Computed values

otherwise H-passivated Si(001)-(2 × 1) surface, reaction Ga(CH3)2* + H* → GaCH3* + CH4(g) (elimination from an adsorbed fragment; the group's CH3 leaves with the other site's H) at neighbouring atoms of two dimers in one row (Ge-Ga(CH3)2 and Ge-H), 2.36 nm² cell by HSE06-D3(BJ)//r2SCAN+rVV10 (remark: its k-points omit Γ, so the gap may be too wide) -> calculated gap of the thin slab with its surface states (before the step) 2.42 eV, highest occupied level of the slab (before the step, relative to vacuum) -5.44 eV, lowest unoccupied level of the slab (before the step, relative to vacuum) -3.03 eV, calculated gap of the thin slab with its surface states (at the transition state) 2.22 eV, calculated gap of the thin slab with its surface states (after the step, with any gaseous product gone) 2.38 eV, highest occupied level of the slab (after the step, with any gaseous product gone, relative to vacuum) -5.44 eV
(0001)-oriented β-Si<sub>3</sub>N<sub>4</sub> covered by OH and NH species at respective areal densities of 6.0 and 6.0 per nm², etch step (*N)2Si(OH)2 + H2O(g) + H2O(g) → (*N)Si(OH)3 + *NH + H2O(g) (H2O breaking the Si-N back bond, with a second H2O as the proton's relay; once the site has reacted with 1 H2O; the site also has a dative bond to *NH2), 1.50 nm² cell by HSE06-D3(BJ)//r2SCAN+rVV10 (remark: one edge is a state of the slab's back; the saddle covers only part of the step; the surface is metastable, as it has a lower form) -> calculated gap of the thin slab with its surface states (at the transition state) 5.01 eV
uncovered GaSb (110) crystal face, etch step Cl2(g) → Cl (on 1 Ga) + Cl (on 1 Sb) (Cl2 breaking its Cl-Cl bond), 1.58 nm² cell by HSE06-D3(BJ)//r2SCAN+rVV10 (remark: its k-points omit Γ, so the gap may be too wide) -> calculated gap of the thin slab with its surface states (before the step) 1.67 eV, highest occupied level of the slab (before the step, relative to vacuum) -5.24 eV, lowest unoccupied level of the slab (before the step, relative to vacuum) -3.57 eV, calculated gap of the thin slab with its surface states (with the products adsorbed) 1.57 eV
H/Ge(100)-(2×1) with H-Ge-Ge-H dimers, etch step (*Ge)2(*GeH)Ge(OCH3) + H2O(g) → (*Ge)2Ge(OCH3)(OH) + *GeH2 (H2O breaking the Ge-Ge dimer bond), 1.28 nm² cell by HSE06-D3(BJ)//r2SCAN+rVV10 (remark: its k-points omit Γ, so the gap may be too wide) -> calculated gap of the thin slab with its surface states (before the step) 1.74 eV, highest occupied level of the slab (before the step, relative to vacuum) -5.20 eV, lowest unoccupied level of the slab (before the step, relative to vacuum) -3.45 eV, calculated gap of the thin slab with its surface states (at the transition state) 1.75 eV, calculated gap of the thin slab with its surface states (with the products adsorbed) 1.84 eV
bare (0001) surface of α-quartz SiO<sub>2</sub>, capped by siloxane (Si–O–Si) bridges, etch step (*O)SiF3 + H2O(g) → *OH + SiF3(OH)(g) (H2O breaking the last Si-O back bond; once the site has reacted with 3 HF), 1.44 nm² cell by HSE06-D3(BJ)//r2SCAN+rVV10 (remark: one edge is a state of the slab's back) -> calculated gap of the thin slab with its surface states (before the step) 7.43 eV, highest occupied level of the slab (before the step, relative to vacuum) -9.52 eV, lowest unoccupied level of the slab (before the step, relative to vacuum) -2.09 eV, calculated gap of the thin slab with its surface states (at the transition state) 7.30 eV, calculated gap of the thin slab with its surface states (after the step, with any gaseous product gone) 7.26 eV, highest occupied level of the slab (after the step, with any gaseous product gone, relative to vacuum) -9.16 eV
hydroxylated monoclinic HfO2(001), with 7.6 bridging OH per nm², reaction O-H* + O-SiH3* → (O)2SiH2* + H2 (later ligand exchange; following O-H* + SiH3(NiPr2) → O-SiH3* + HNiPr2; the grafted Si is bonded to one O of the surface), 1.06 nm² cell by HSE06-D3(BJ)//r2SCAN+rVV10 -> calculated gap of the thin slab with its surface states (before the step) 5.93 eV, highest occupied level of the slab (before the step, relative to vacuum) -7.95 eV, lowest unoccupied level of the slab (before the step, relative to vacuum) -2.02 eV
otherwise H-passivated Si(001)-(2 × 1) surface, reaction CH3* + H* → CH4(g) (recombinative desorption) at facing atoms of two dimer rows (Si-CH3 and Si-H), 2.36 nm² cell by HSE06-D3(BJ)//r2SCAN+rVV10 (remark: its k-points omit Γ, so the gap may be too wide) -> calculated gap of the thin slab with its surface states (before the step) 2.40 eV, highest occupied level of the slab (before the step, relative to vacuum) -5.55 eV, lowest unoccupied level of the slab (before the step, relative to vacuum) -3.14 eV, calculated gap of the thin slab with its surface states (at the transition state) 1.42 eV, calculated gap of the thin slab with its surface states (after the step, with any gaseous product gone) 1.56 eV, highest occupied level of the slab (after the step, with any gaseous product gone, relative to vacuum) -5.32 eV
clean (110)-oriented AlAs surface, reaction Be (adatom) + Al (top layer) → Be (top layer) + Al (adatom) (incorporation of an adatom), 1.36 nm² cell by r2SCAN+rVV10 (remark: its k-points omit Γ, so the gap may be too wide) -> calculated gap of the thin slab with its surface states (with Be as an adatom) 1.37 eV, calculated gap of the thin slab with its surface states (with Be in the top layer, and the Al atom that it displaced as an adatom nearby) 1.58 eV
diamond(100)-(2×1) with each dimer atom capped by one H, etch step (*C)2(*CH)CH + HCl(g) → (*C)2CHCl + *CH2 (HCl breaking the C-C dimer bond), 1.01 nm² cell by HSE06-D3(BJ)//r2SCAN+rVV10 (remark: its k-points omit Γ, so the gap may be too wide) -> calculated gap of the thin slab with its surface states (before the step) 4.62 eV, highest occupied level of the slab (before the step, relative to vacuum) -5.11 eV, lowest unoccupied level of the slab (before the step, relative to vacuum) -0.49 eV, calculated gap of the thin slab with its surface states (with the products adsorbed) 4.63 eV
clean anatase-TiO<sub>2</sub>(101), reaction SiH(NMe2)3 → SiH(NMe2)2* + NMe2* (dissociative adsorption), 1.16 nm² cell by HSE06-D3(BJ)//r2SCAN+rVV10 -> calculated gap of the thin slab with its surface states (before the step) 4.04 eV, highest occupied level of the slab (before the step, relative to vacuum) -8.58 eV, lowest unoccupied level of the slab (before the step, relative to vacuum) -4.55 eV, calculated gap of the thin slab with its surface states (at the transition state) 1.53 eV, calculated gap of the thin slab with its surface states (with the products adsorbed) 2.19 eV
clean P/Si(001)-2×1, neutral Sb atom on Si's site, 2.36 nm² cell by HSE06-D3(BJ)//r2SCAN+rVV10 (remark: a carrier lies partly on the slab's underside; a state is metallic, and so sensitive to the k-mesh; its electronic state is in doubt; its k-points omit Γ, so the gap may be too wide) -> calculated gap of the thin slab with its surface states (with Sb in the fourth atomic layer (between the dimer rows)) 0.11 eV, highest occupied level of the slab (with Sb in the fourth atomic layer (between the dimer rows), relative to vacuum) -4.62 eV, lowest unoccupied level of the slab (with Sb in the fourth atomic layer (between the dimer rows), relative to vacuum) -4.51 eV, calculated gap of the thin slab with its surface states (with Sb in the sixth atomic layer) 0.08 eV, calculated gap of the thin slab with its surface states (with Sb in the ninth atomic layer) 0.06 eV
MgO(111) hydroxylated with 13.1 bridging OH nm⁻², etch step *Mg + *OH + HF(g) + HF(g) → *Mg-F + HF(g) + H2O(g) (HF turning OH into H2O, with a second HF as the proton's relay), 0.91 nm² cell by r2SCAN+rVV10 -> calculated gap of the thin slab with its surface states (before the step) 3.23 eV
hydroxylated rutile SnO2(110), with 4.7 terminal OH and 4.7 bridging OH per nm², etch step *Sn + *OH + HF(g) + HF(g) → *Sn-F + HF(g) + H2O(g) (HF turning OH into H2O, with a second HF as the proton's relay), 1.29 nm² cell by HSE06-D3(BJ)//r2SCAN+rVV10 (remark: sensitive to the slab's thickness) -> calculated gap of the thin slab with its surface states (before the step) 3.36 eV, highest occupied level of the slab (before the step, relative to vacuum) -8.41 eV, lowest unoccupied level of the slab (before the step, relative to vacuum) -5.05 eV, calculated gap of the thin slab with its surface states (at the transition state) 3.34 eV, calculated gap of the thin slab with its surface states (after the step, with any gaseous product gone) 3.33 eV, highest occupied level of the slab (after the step, with any gaseous product gone, relative to vacuum) -8.59 eV
bare (10-10) surface of wurtzite ZnO, etch step *ZnBr + *O + HBr(g) → *ZnBr-Br + *O-H, where Br is shared with Zn (HBr splitting its H-Br bond; once the site has reacted with 1 HBr), 1.34 nm² cell by HSE06-D3(BJ)//r2SCAN+rVV10 -> calculated gap of the thin slab with its surface states (before the step) 2.54 eV, highest occupied level of the slab (before the step, relative to vacuum) -6.87 eV, lowest unoccupied level of the slab (before the step, relative to vacuum) -4.33 eV, calculated gap of the thin slab with its surface states (with the products adsorbed) 2.55 eV
hydroxylated monoclinic-phase ZrO<sub>2</sub>(-111) at 4.5 bridging OH per nm², reaction O-H* + HfCp(NMe2)3 → O-Hf(C5H5)(NMe2)2* + HNMe2 (first ligand exchange), 1.33 nm² cell by HSE06-D3(BJ)//r2SCAN+rVV10 -> calculated gap of the thin slab with its surface states (before the step) 5.54 eV, highest occupied level of the slab (before the step, relative to vacuum) -7.23 eV, lowest unoccupied level of the slab (before the step, relative to vacuum) -1.69 eV, calculated gap of the thin slab with its surface states (at the transition state) 3.84 eV, calculated gap of the thin slab with its surface states (after the step, with any gaseous product gone) 3.48 eV, highest occupied level of the slab (after the step, with any gaseous product gone, relative to vacuum) -5.20 eV
uncovered InAs (110) crystal face, etch step *In + *AsH2 + HF(g) → *In-F + AsH3(g) (HF turning AsH2 into AsH3; once the site has reacted with 2 HF), 1.57 nm² cell by HSE06-D3(BJ)//r2SCAN+rVV10 (remark: its k-points omit Γ, so the gap may be too wide; the saddle covers only a later part of the step) -> calculated gap of the thin slab with its surface states (at the transition state) 2.07 eV
bare α-Al2O3(0001), reaction SiH2(NEt2)2 → SiH2(NEt2)* + NEt2* (dissociative adsorption), 1.37 nm² cell by HSE06-D3(BJ)//r2SCAN+rVV10 (remark: the saddle may be that of another motion) -> calculated gap of the thin slab with its surface states (at the transition state) 3.44 eV
H-passivated Si(111), reaction Cl(g) + H* → HCl(g) (abstraction by a radical) at a surface Si atom, 1.15 nm² cell by HSE06-D3(BJ)//r2SCAN+rVV10 (remark: a state is metallic, and so sensitive to the k-mesh; its electronic state is in doubt; its k-points omit Γ, so the gap may be too wide; other bonds change too) -> calculated gap of the thin slab with its surface states (at the transition state) 0.28 eV
NH<sub>2</sub>/OH/NH-terminated a-Si<sub>2</sub>N<sub>2</sub>O (1.7, 3.4 and 3.4 groups/nm², respectively), etch step (*N)(*O)2Si(NH2) + HF(g) → (*O)2SiF(NH2) + *NH (HF breaking the Si-N back bond, with a neighbouring group of the surface as the proton's relay), at the Si that starts bonded to O at 1.63, O at 1.64, N at 1.71 and N at 1.72 Å, whose 1.72 Å bond breaks, 1.18 nm² cell by HSE06-D3(BJ)//r2SCAN+rVV10 (remark: one patch of a glass that a learned potential made; one site of one small amorphous model; the surface is metastable, as it has a lower form) -> calculated gap of the thin slab with its surface states (before the step) 5.19 eV, highest occupied level of the slab (before the step, relative to vacuum) -6.25 eV, lowest unoccupied level of the slab (before the step, relative to vacuum) -1.06 eV
GaN(10-10) with every surface Ga capped by one NH<sub>2</sub> and every surface N by one H, reaction N-Ga(NMe2)2* + NH3 → N-Ga(NH2)(NMe2)* + HNMe2 (co-reactant's ligand exchange; following N-H* + Ga(NMe2)3 → N-Ga(NMe2)2* + HNMe2; the grafted Ga is bonded to one NH and one NH2 of the surface), 0.99 nm² cell by r2SCAN+rVV10 -> calculated gap of the thin slab with its surface states (before the step) 1.37 eV, calculated gap of the thin slab with its surface states (after the step, with any gaseous product gone) 2.30 eV
H-covered AlN(000-1), reaction CH3(g) + H* → CH4(g) (abstraction by a radical) at a surface N atom, H on three top atoms in four, 1.00 nm² cell by HSE06-D3(BJ)//r2SCAN+rVV10 (remark: its k-points omit Γ, so the gap may be too wide) -> calculated gap of the thin slab with its surface states (before the step) 4.06 eV, highest occupied level of the slab (before the step, relative to vacuum) -4.77 eV, lowest unoccupied level of the slab (before the step, relative to vacuum) -0.71 eV, calculated gap of the thin slab with its surface states (at the transition state) 1.89 eV, calculated gap of the thin slab with its surface states (after the step, with any gaseous product gone) 1.46 eV, highest occupied level of the slab (after the step, with any gaseous product gone, relative to vacuum) -4.90 eV
hydroxylated hexagonal La2O3(0001), with 10.0 OH per nm², etch step HF(g) → F (on 1 La) + H (on 1 OH), with the surface's La-O parted (HF splitting its H-F bond, starting over La and O), 1.20 nm² cell by HSE06-D3(BJ)//r2SCAN+rVV10 (remark: the surface has many forms, and lower ones may exist; the surface is metastable, as it has a lower form) -> calculated gap of the thin slab with its surface states (before the step) 4.35 eV, highest occupied level of the slab (before the step, relative to vacuum) -5.24 eV, lowest unoccupied level of the slab (before the step, relative to vacuum) -0.89 eV, calculated gap of the thin slab with its surface states (with the products adsorbed) 4.66 eV